Relaxed structures from a DFT study of interstitial H near the interface of HfO2 on GaAs(110)

They can include metastable forms and reference structures, such as a clean host or a free molecule. Learned potentials proposed many of the starting structures, and made any amorphous part.

A periodic cell (As48Ga48H5Hf39O78, charge -1), relaxed in HSE06:
218
Lattice="11.3358 0 0 0 12.0234 0 -0.0142 0.5917 27.5038" pbc="T T T"
Ga 8.197 2.272 0.119
As 1.246 0.108 0.299
As 6.895 4.38 0.288
Ga 2.826 2.054 0.435
As 1.335 4.06 0.423
Ga 8.675 10.379 0.47
Ga 8.498 6.174 0.629
Ga 2.653 10.154 0.582
As 1.302 8.064 0.707
As 7.325 8.321 0.651
Ga 2.693 6.022 0.844
Ga 5.839 0.188 2.182
As 9.794 2.168 2.183
Ga 0.012 0.232 2.398
As 4.312 2.131 2.397
Ga 11.284 4.077 2.421
Ga 5.598 4.257 2.404
As 4.325 10.233 2.357
Ga 5.639 8.157 2.479
As 9.939 10.265 2.54
As 9.942 6.14 2.564
As 4.201 6.21 2.693
Ga 11.227 8.215 2.665
As 7.069 0.171 4.338
Ga 8.506 2.159 4.309
As 1.425 0.217 4.425
Ga 2.926 2.144 4.419
As 1.422 4.065 4.356
As 7.069 4.144 4.392
Ga 2.881 10.27 4.374
Ga 8.45 6.157 4.513
As 7.093 8.204 4.462
As 1.426 8.314 4.506
Ga 8.487 10.222 4.506
Ga 2.425 6.176 5.069
As 9.913 2.189 6.348
Ga -0.004 0.194 6.448
Ga 5.679 0.174 6.365
Ga 0.048 4.188 6.382
Ga 5.711 4.155 6.438
H 1.44 6.139 6.397
As 4.248 10.206 6.423
As 4.268 2.171 6.469
As 4.365 6.184 6.541
As 9.927 6.182 6.457
Ga 0.021 8.196 6.505
Ga 5.701 8.221 6.466
As 9.928 10.205 6.497
Ga 8.512 2.169 8.358
As 1.466 4.17 8.393
Ga 8.508 6.185 8.449
Ga 2.829 10.204 8.443
As 7.099 12.183 8.372
Ga 2.843 2.155 8.476
As 7.097 4.168 8.463
Ga 2.885 6.178 8.495
As 1.454 8.175 8.504
As 7.103 8.211 8.481
Ga 8.54 10.199 8.507
As 1.405 12.197 8.483
As 9.978 2.197 10.341
Ga 5.67 12.187 10.348
Ga 0.072 4.19 10.369
Ga 5.629 4.181 10.448
As 9.939 6.17 10.448
As 4.242 2.152 10.492
Ga 0.067 8.141 10.521
Ga 5.649 8.229 10.458
As 4.199 10.214 10.471
As 10.004 10.158 10.514
Ga 0.029 12.206 10.542
As 4.26 6.208 10.554
As 7.288 12.179 12.208
Ga 8.499 2.275 12.255
As 1.528 4.172 12.344
As 7.035 4.191 12.447
Ga 8.395 6.212 12.354
As 7.031 8.228 12.462
Ga 8.58 10.116 12.5
Ga 2.743 10.205 12.497
Ga 2.911 2.13 12.586
As 1.459 8.11 12.576
As 1.37 12.229 12.647
Ga 2.983 6.143 12.673
Ga 5.687 12.097 13.934
As 10.02 2.339 14.21
Ga -0.004 4.498 14.162
As 9.675 6.243 14.412
Ga 11.187 8.197 14.424
As 4.164 10.231 14.416
Ga 5.703 4.158 14.535
Ga 5.658 8.248 14.518
As 4.354 2.056 14.566
Ga 11.135 12.232 14.631
As 9.802 10.195 14.687
As 4.309 6.181 14.781
H 8.976 2.39 15.306
O 1.153 5.051 15.453
O 6.482 11.691 15.608
H 6.612 8.476 15.739
O 7.025 4.128 15.971
O 0.405 8.024 16.324
O 0.086 0.738 16.52
Hf 4.37 11.949 16.617
Hf 8.331 5.619 16.739
Hf 1.568 6.265 16.835
O 8.662 7.9 17.219
O 9.063 3.823 17.316
Hf 10.238 9.075 17.333
O 6.537 6.305 17.44
Hf 7.227 11.616 17.394
O 3.082 1.211 17.472
O 5.861 1.203 17.477
O 2.738 10.775 17.486
Hf 10.392 2.339 17.649
Hf 6.925 2.874 17.633
O 3.236 7.503 17.64
O 8.534 1.317 17.707
O 2.893 4.932 17.722
O 5.369 10.527 17.774
O 8.975 10.665 17.821
O 5.093 3.792 17.862
Hf 4.638 5.955 18.007
O 0.244 5.56 18.068
Hf 1.301 12.213 18.066
O 1.082 2.478 18.212
Hf 3.21 3.037 18.394
Hf 3.704 9.313 18.48
O 8.722 5.961 18.742
O 0.063 10.437 18.676
Hf 7.422 7.574 18.929
O 10.819 0.951 19.136
O 10.63 7.957 19.063
O 5.278 7.761 19.228
O 7.255 11.797 19.497
Hf 9.327 11.717 19.602
O 7.156 3.229 19.668
O 10.419 3.474 19.682
Hf 10.548 5.951 19.654
O 2.154 9.094 19.868
O 7.673 9.281 19.877
O 1.938 0.693 19.991
O 4.343 2.156 20.049
O 4.918 5.24 19.986
O 2.253 3.761 20.059
O 4.214 10.364 20.219
Hf 0.721 2.425 20.441
Hf 0.162 9.174 20.378
Hf 6.281 10.486 20.66
O 7.248 6.827 20.828
Hf 8.778 3.405 20.936
O 8.938 1.263 20.978
Hf 5.528 3.466 20.979
O 0.67 6.387 21.051
O 10.122 10.613 21.084
O 9.401 5.297 21.233
Hf 3.493 0.605 21.252
Hf 5.26 6.808 21.259
O 3.29 7.075 21.45
Hf 2.265 5.171 21.573
O 5.422 12.111 21.619
O 10.057 8.059 21.685
Hf 3.123 9.171 21.749
O 5.287 8.832 21.882
O 0.162 1.296 22.088
O 0.894 3.701 22.117
O 7.217 4.337 22.121
O 1.141 8.923 22.23
O 4.108 4.285 22.251
O 7.527 10.854 22.346
O 2.89 1.88 22.59
Hf 8.168 6.266 22.59
O 3.051 11.07 22.561
O 5.923 2.321 22.715
Hf 9.199 9.582 22.749
Hf 9.669 0.904 22.874
O 9.315 2.996 22.856
Hf 0.198 7.254 23.071
O 5.877 6.514 23.177
O 7.743 8.274 23.338
O 1.777 5.9 23.385
Hf 6.253 12.278 23.413
O 9.981 6.067 23.624
Hf 0.947 2.422 23.751
O 10.026 11.152 23.799
Hf 5.799 8.651 23.916
O 3.53 8.849 23.95
O 7.909 1.143 24.042
Hf 4.223 3.043 23.973
Hf 7.602 3.188 24.023
O 10.26 8.608 24.184
O 5.537 10.607 24.302
O 4.583 0.951 24.483
O 7.807 5.328 24.483
O 10.716 1.45 24.612
Hf 3.409 11.373 24.56
O 1.719 12.443 24.665
O 2.42 3.229 24.832
O 4.01 5.04 24.795
O 0.179 4.237 24.894
O 5.921 3.536 25.017
Hf 5.817 5.682 25.214
O 0.886 7.288 25.163
Hf 2.033 5.261 25.3
O 0.959 9.883 25.33
Hf 9.815 5.097 25.385
Hf 11.308 11.673 25.407
O 5.689 7.623 25.557
Hf 2.547 8.539 25.69
O 8.813 3.382 25.783
Hf 10.736 8.583 26.095
O 3.415 10.32 26.312
O 3.115 6.771 26.421
O 9.742 6.794 26.566
O 10.009 10.436 26.594
H 3.869 2.613 26.775
H 6.434 8.866 26.944
As 7.022 0.709 27.48

A periodic cell (As96Ga96H9Hf78O156, charge +1), relaxed in HSE06:
435
Lattice="11.3358 12.0234 0 -11.3358 12.0234 0 -0.0142 0.5917 27.5038" pbc="T T T"
Ga -3.118 14.286 0.096
Ga 8.208 14.293 0.099
As -10.075 12.13 0.297
As 1.262 12.124 0.298
As -4.424 16.391 0.275
As 6.901 16.394 0.285
As 1.335 4.032 0.436
Ga -8.495 14.066 0.427
Ga 2.843 14.065 0.431
As 1.34 16.057 0.435
Ga -2.637 10.367 0.471
Ga 8.704 10.375 0.469
Ga -2.828 6.158 0.627
As -3.996 8.311 0.65
As 7.351 8.314 0.637
Ga 2.667 10.148 0.565
Ga -8.67 10.151 0.568
Ga -2.82 18.18 0.626
As 1.297 8.076 0.721
As 1.3 20.1 0.718
Ga 2.63 6.023 0.773
Ga 2.637 18.048 0.793
As -1.521 2.171 2.188
Ga -5.478 12.203 2.195
Ga 5.859 12.215 2.196
As -1.5 14.187 2.174
Ga 0.032 0.234 2.392
Ga -0.032 4.079 2.448
As -7.019 10.242 2.369
As 4.32 10.246 2.365
Ga 0.034 12.242 2.393
As -7.027 14.136 2.41
As 4.306 14.141 2.415
Ga -5.662 16.183 2.391
Ga 5.664 16.196 2.409
As 4.346 6.209 2.451
Ga -5.631 8.239 2.5
Ga 5.717 8.252 2.483
Ga -0.014 16.101 2.453
As 4.327 18.232 2.501
As -1.355 22.278 2.54
As -1.379 6.135 2.563
As -1.372 10.249 2.551
As -1.365 18.159 2.553
Ga -0.084 8.199 2.695
Ga -0.07 20.224 2.697
As -4.247 12.193 4.348
As 7.089 12.199 4.35
Ga -2.781 14.155 4.281
Ga 8.523 14.187 4.3
As 1.464 4.143 4.403
Ga 2.818 6.186 4.371
Ga -8.457 10.24 4.398
Ga 2.881 10.248 4.389
As -9.898 12.237 4.424
As 1.44 12.238 4.425
Ga -8.406 14.176 4.433
Ga 2.929 14.186 4.442
As -4.204 16.152 4.376
As 1.473 16.177 4.406
As 7.08 16.172 4.42
Ga -2.868 6.155 4.496
As -4.227 8.199 4.496
As 7.154 8.214 4.46
Ga -2.832 10.218 4.503
Ga 8.532 10.245 4.49
Ga -2.833 18.177 4.496
Ga 2.866 18.21 4.483
As 1.474 8.219 4.554
As 1.479 20.235 4.553
As 4.508 6.18 6.169
As -1.4 2.186 6.339
As -1.398 14.204 6.336
Ga 0.014 4.194 6.381
Ga 5.763 8.294 6.45
As -7.077 10.208 6.428
As 4.258 10.22 6.426
Ga -5.635 12.186 6.371
Ga 5.702 12.21 6.373
Ga -5.553 16.099 6.405
Ga 0.042 16.195 6.395
Ga 5.689 16.196 6.447
Ga 0.032 0.194 6.452
As -1.414 6.183 6.468
Ga -5.658 8.203 6.477
Ga 0 8.181 6.515
As -1.383 10.203 6.489
Ga 0.032 12.212 6.452
As -7.058 14.184 6.471
As 4.279 14.196 6.476
As -1.384 18.205 6.463
As 4.284 18.208 6.485
Ga 0.031 20.221 6.529
As -1.379 22.229 6.489
H 3.692 6.133 7.459
As 1.423 4.146 8.4
Ga -8.491 10.215 8.448
As -4.215 12.188 8.367
As 7.122 12.191 8.368
Ga -2.807 14.2 8.357
Ga 8.519 14.214 8.355
As 1.467 16.215 8.383
Ga -2.834 6.191 8.473
As -4.239 8.21 8.477
As 7.11 8.206 8.481
As 1.397 8.252 8.536
Ga -2.788 10.189 8.503
Ga 2.868 10.24 8.463
Ga 8.559 10.201 8.506
As -9.92 12.21 8.492
As 1.414 12.209 8.493
Ga -8.46 14.174 8.49
Ga 2.854 14.193 8.476
As -4.234 16.207 8.456
As 7.09 16.206 8.457
Ga -2.806 18.211 8.458
Ga 2.877 18.218 8.499
As 1.455 20.212 8.513
Ga 2.552 6.196 8.969
As -1.374 2.192 10.348
Ga -5.65 12.182 10.349
As -1.349 14.234 10.334
Ga 0.028 4.184 10.408
Ga 5.688 12.21 10.35
Ga -5.701 16.175 10.446
Ga 0.075 16.228 10.369
Ga 5.63 16.207 10.45
As -1.412 6.18 10.466
Ga -5.685 8.239 10.462
Ga 5.655 8.274 10.461
As -7.134 10.223 10.475
As -1.36 10.188 10.529
As 4.204 10.241 10.491
As -7.092 14.169 10.504
As 4.241 14.186 10.491
As -1.394 18.202 10.452
As 4.265 18.239 10.527
Ga 0.064 20.171 10.533
As -1.329 22.19 10.512
As 4.296 6.216 10.629
Ga 0.011 8.172 10.58
Ga -11.302 12.211 10.553
Ga 0.031 12.215 10.555
As -4.055 12.198 12.214
As 7.287 12.19 12.213
As 1.526 4.174 12.347
Ga -2.831 14.308 12.251
Ga 8.489 14.31 12.271
As 1.53 16.201 12.333
Ga -2.96 6.22 12.374
As -4.3 16.225 12.437
As 7.022 16.224 12.45
Ga -2.94 18.243 12.356
As -4.315 8.239 12.466
As 7.037 8.238 12.454
Ga -2.777 10.133 12.522
Ga 8.583 10.13 12.503
Ga -8.597 10.212 12.503
Ga 2.733 10.219 12.518
As 1.45 8.124 12.591
Ga -8.43 14.153 12.604
Ga 2.911 14.16 12.592
As 1.457 20.142 12.574
Ga 2.958 6.148 12.745
As -9.972 12.234 12.652
As 1.363 12.241 12.654
Ga 2.976 18.173 12.657
Ga -5.66 12.11 13.939
Ga 5.681 12.107 13.939
As -1.315 2.352 14.209
Ga -0.009 4.512 14.167
As -1.318 14.376 14.201
Ga -0.005 16.532 14.152
As -1.667 6.252 14.415
Ga -0.165 8.209 14.437
As -7.176 10.241 14.413
As 4.168 10.235 14.416
As -1.663 18.274 14.405
Ga -0.154 20.227 14.424
Ga -5.693 8.253 14.52
Ga 5.665 8.261 14.513
Ga -5.63 16.182 14.534
Ga 5.689 16.19 14.542
Ga -0.217 12.243 14.64
Ga 11.121 12.24 14.64
As -6.988 14.095 14.571
As 4.348 14.088 14.567
As -1.547 10.208 14.689
As -1.541 22.225 14.681
As 4.332 6.191 14.792
As 4.293 18.214 14.758
H -2.366 14.442 15.29
H 8.977 14.439 15.303
O 1.172 5.096 15.421
O 1.153 17.087 15.437
O -4.865 11.695 15.606
O 6.475 11.694 15.606
H -4.733 8.474 15.736
H 6.635 8.485 15.72
O -4.314 16.154 15.961
O 7.013 16.158 15.967
O 0.396 8.038 16.322
O 0.399 20.054 16.315
O 0.078 0.742 16.516
O 0.078 12.769 16.515
Hf -6.97 11.948 16.625
Hf 4.366 11.951 16.625
Hf -3.015 5.625 16.744
Hf -3.009 17.65 16.738
Hf 1.559 6.276 16.843
Hf 1.567 18.291 16.829
O -2.681 7.901 17.218
O -2.677 19.921 17.212
O -2.288 3.825 17.317
Hf -1.108 9.077 17.342
O -2.279 15.853 17.311
Hf -1.102 21.097 17.336
O -4.809 6.31 17.44
Hf -4.109 11.626 17.391
Hf 7.227 11.621 17.391
O -4.805 18.331 17.435
O -8.603 10.777 17.485
O 2.732 10.778 17.485
O -8.262 13.238 17.467
O -5.483 13.231 17.475
O 3.075 13.238 17.468
O 5.853 13.228 17.475
O 3.228 7.506 17.635
Hf -4.416 14.902 17.628
Hf 6.919 14.9 17.631
O 3.235 19.527 17.636
Hf -0.953 2.345 17.655
O 2.884 4.936 17.714
O -2.81 13.348 17.694
O 8.528 13.343 17.699
Hf -0.951 14.37 17.653
O 2.89 16.956 17.71
O -5.971 10.53 17.778
O 5.365 10.528 17.775
O -2.365 10.669 17.817
O 8.972 10.665 17.814
O -6.249 15.821 17.857
O 5.089 15.819 17.866
O 0.221 5.553 18.047
Hf 4.632 5.955 18.008
Hf 4.633 17.977 18.018
Hf -10.041 12.217 18.063
Hf 1.294 12.218 18.063
O 0.238 17.586 18.056
O 1.075 2.479 18.209
O 1.077 14.502 18.211
Hf -8.133 15.063 18.387
Hf 3.203 15.063 18.39
Hf -7.638 9.314 18.479
Hf 3.697 9.316 18.478
O -2.622 5.965 18.744
O 0.052 10.44 18.681
O -2.618 17.988 18.741
O 0.055 22.463 18.677
Hf -3.92 7.579 18.931
Hf -3.918 19.6 18.927
O -0.522 0.953 19.134
O -0.707 7.955 19.061
O -0.524 12.977 19.132
O -0.708 19.981 19.06
O -6.063 7.765 19.234
O 5.272 7.762 19.228
O -4.081 11.8 19.493
O 7.255 11.798 19.492
Hf -0.794 5.946 19.647
Hf -2.009 11.713 19.601
Hf 9.326 11.713 19.598
Hf -0.79 17.972 19.646
O -0.921 3.475 19.679
O -4.183 15.254 19.663
O 7.151 15.252 19.667
O -0.921 15.499 19.677
O 2.148 9.093 19.866
O -3.661 9.284 19.88
O 7.672 9.283 19.876
O 2.149 21.116 19.866
O -9.403 12.718 19.987
O 1.932 12.718 19.989
O -7.001 14.181 20.045
O 4.334 14.181 20.049
O -6.428 17.264 19.985
O 4.905 17.266 19.991
O 2.245 3.764 20.052
O 2.245 15.789 20.053
O -7.131 10.371 20.219
O 4.206 10.369 20.218
Hf 0.717 2.424 20.439
Hf 0.158 9.174 20.378
Hf 0.717 14.448 20.439
Hf 0.159 21.199 20.376
Hf -5.061 10.49 20.651
Hf 6.276 10.488 20.651
O -4.093 6.828 20.828
O -4.092 18.851 20.825
Hf -2.563 3.403 20.934
Hf -2.562 15.427 20.931
O 0.664 6.383 21.047
O -2.398 13.286 20.978
O 8.937 13.286 20.977
Hf -5.813 15.489 20.97
Hf 5.522 15.489 20.974
O -1.216 10.613 21.088
O 0.665 18.408 21.05
O -1.217 22.636 21.085
O -1.939 5.295 21.229
Hf -7.845 12.624 21.244
Hf 3.49 12.624 21.246
O -1.937 17.319 21.228
Hf 5.255 6.812 21.252
Hf 5.255 18.838 21.258
O 3.286 7.075 21.449
O 3.285 19.1 21.454
Hf 2.265 5.169 21.565
O -5.914 12.116 21.613
O 5.421 12.115 21.614
Hf 2.265 17.193 21.567
O -1.283 8.057 21.684
Hf -8.217 9.172 21.744
Hf 3.119 9.171 21.742
O -1.283 20.081 21.683
O -6.053 8.836 21.883
O 5.283 8.834 21.88
O 0.161 1.294 22.087
O 0.901 3.697 22.12
O 0.161 13.318 22.088
O 0.901 15.72 22.12
O -4.122 16.361 22.116
O 7.213 16.36 22.12
O 1.138 8.923 22.232
O -7.233 16.302 22.248
O 1.137 20.949 22.231
O -3.813 10.853 22.344
O 7.523 10.852 22.344
O 4.102 16.301 22.252
Hf -3.169 6.264 22.582
O -8.281 11.069 22.564
O 3.055 11.068 22.564
O -8.444 13.893 22.595
O 2.892 13.892 22.598
Hf -3.167 18.288 22.579
Hf -2.144 9.584 22.742
O -5.41 14.346 22.715
O 5.926 14.345 22.717
Hf -2.142 21.606 22.742
O -2.025 2.996 22.858
Hf -1.669 12.93 22.871
Hf 9.667 12.93 22.87
O -2.024 15.02 22.856
Hf 0.193 7.252 23.059
Hf 0.195 19.276 23.06
O -5.465 6.515 23.18
O -5.465 18.538 23.176
O -3.595 8.271 23.335
O -3.594 20.294 23.334
O 1.774 5.903 23.381
Hf -5.08 12.277 23.405
Hf 6.256 12.276 23.405
O 1.775 17.925 23.383
O -1.356 6.064 23.619
O -1.354 18.088 23.618
Hf 0.955 2.41 23.745
Hf 0.954 14.436 23.747
O -1.311 11.15 23.8
O -1.309 23.173 23.798
Hf -5.532 8.656 23.913
Hf 5.805 8.654 23.91
O -7.806 8.847 23.947
O 3.529 8.843 23.943
O -3.428 13.166 24.045
O 7.907 13.165 24.046
Hf -7.114 15.064 23.966
Hf 4.221 15.064 23.97
Hf -3.746 15.209 24.007
Hf 7.589 15.208 24.01
O -1.087 8.605 24.183
O -1.084 20.629 24.182
O -5.799 10.609 24.305
O 5.536 10.607 24.303
O -3.53 5.323 24.48
O -6.745 12.978 24.489
O 4.592 12.977 24.49
O -3.529 17.346 24.476
O -0.617 1.449 24.613
Hf -7.917 11.379 24.555
Hf 3.418 11.38 24.555
O -0.617 13.472 24.614
O -9.617 12.434 24.668
O 1.718 12.432 24.671
O 2.422 3.219 24.841
O 4.002 5.042 24.784
O 2.422 15.244 24.843
O 4.003 17.067 24.788
O 0.18 4.235 24.9
O 0.181 16.259 24.9
O -5.419 15.565 25.016
O 5.917 15.565 25.019
O 0.876 7.282 25.167
Hf -5.525 17.71 25.185
Hf 5.811 17.711 25.192
O 0.881 19.307 25.168
Hf 2.026 5.252 25.28
O 0.952 9.871 25.339
Hf 2.028 17.278 25.286
O 0.956 21.896 25.338
Hf -1.526 5.092 25.373
Hf -0.033 11.67 25.396
Hf -1.524 17.116 25.371
Hf -0.031 23.694 25.394
O -5.644 7.626 25.56
O 5.691 7.624 25.557
Hf 2.543 8.541 25.661
Hf 2.548 20.564 25.669
O -2.525 3.378 25.788
O -2.523 15.401 25.784
Hf -0.606 8.573 26.081
Hf -0.601 20.598 26.082
O -7.92 10.315 26.312
O 3.414 10.311 26.309
O 3.105 6.771 26.408
O 3.109 18.795 26.419
O -1.598 6.781 26.57
O -1.327 10.43 26.601
O -1.594 18.805 26.568
O -1.324 22.456 26.598
H -7.435 14.644 26.789
H 3.898 14.632 26.789
H 6.439 8.846 26.945
H -4.91 8.844 26.959
As -4.296 12.723 27.499
As 7.039 12.726 27.5
